At the PBE+D3 level, a sheet of Bi<sub>2</sub>S<sub>3</sub> shows an E<sub>vac</sub> − E<sub>VBM</sub> of 6.3 eV.
According to DFT (PBE), a sheet of Pt<sub>3</sub>SSe<sub>5</sub> (remark: doubtful) has an E<sub>vac</sub> − E<sub>VBM</sub> of 5.9 eV.
According to DFT (PBEsol), a sheet of As<sub>2</sub>O<sub>2</sub>ClBr has an E<sub>vac</sub> − E<sub>VBM</sub> of 7.0 eV.
According to RPBE, a sheet of YOCl has an E<sub>vac</sub> − E<sub>VBM</sub> of 7.5 eV.
According to HSE06@PBE, a sheet of Tl4O3 (-2% biaxial strain in its plane) has an E<sub>vac</sub> − E<sub>VBM</sub> of 4.8 eV.
According to PBE+SOC, a sheet of SbNbC<sub>2</sub> (-2.4% in-plane uniaxial strain perpendicular to the shortest lattice vector) (remark: doubtful) has an E<sub>vac</sub> − E<sub>VBM</sub> of 5.8 eV.
According to hybrid DFT (HSE06), a sheet of NbRhS<sub>4</sub> has an E<sub>vac</sub> − E<sub>VBM</sub> of 6.4 eV.
At the DFT (r2SCAN) level, a sheet of ZnSnBr<sub>6</sub> (+1% equibiaxial in-plane strain) shows an E<sub>vac</sub> − E<sub>VBM</sub> of 7.5 eV.
At the hybrid DFT (HSE06) level, a sheet of SnSe<sub>2</sub> shows an E<sub>vac</sub> − E<sub>VBM</sub> of 6.5 eV.
According to HSE03, a sheet of MoSe<sub>2</sub> (-2.4% in-plane uniaxial strain perpendicular to the shortest lattice vector) has an E<sub>vac</sub> − E<sub>VBM</sub> of 5.6 eV.
At the BLYP level, a sheet of As<sub>2</sub>SeTe<sub>2</sub> (at the lattice parameters of Sb<sub>2</sub>SeTe<sub>2</sub>) shows an E<sub>vac</sub> − E<sub>VBM</sub> of 5.0 eV.
At the HSE06@PBE level, a sheet of ZrSSe (+1% equibiaxial in-plane strain) (remark: doubtful) shows an E<sub>vac</sub> − E<sub>VBM</sub> of 6.3 eV.
According to hybrid DFT (HSE06), a sheet of FeCl<sub>3</sub> (remark: not the ground state) has an E<sub>vac</sub> − E<sub>VBM</sub> of 8.7 eV.
According to rev-vdW-DF2, a sheet of SnGeBi<sub>4</sub>Te<sub>8</sub> has an E<sub>vac</sub> − E<sub>VBM</sub> of 5.1 eV.
According to DFT (LDA), a sheet of InGaS<sub>2</sub> (remark: doubtful) has an E<sub>vac</sub> − E<sub>VBM</sub> of 6.7 eV.
At the PBE0@PBE level, a sheet of WMo<sub>2</sub>S<sub>4</sub>TeSe (-3% equibiaxial in-plane strain) (remark: doubtful) shows an E<sub>vac</sub> − E<sub>VBM</sub> of 5.4 eV.